Computed values

## rhombohedral ScTaC2 [R-3m, No. 166]
r2SCAN+rVV10 results
crystal density: 8.92 g/cm3
E_compound − E_competing phases: -37 meV per atom
cohesive energy per atom: 7.85 eV per atom
density of states at the Fermi energy: 0.12 per eV per atom

## (2-1-13)-oriented rhombohedral Fe8Ga surface [R-3, No. 148]
r²SCAN results
electron work function: 4.8 eV

## orthorhombic CdAlSbS [Pca2_1, No. 29]
r²SCAN results
formation energy per atom: -0.6 eV per atom

## tetragonal Co3Pt7 [P4/mmm, No. 123]
r2SCAN+rVV10 results
net spin moment: 0.9 μB/atom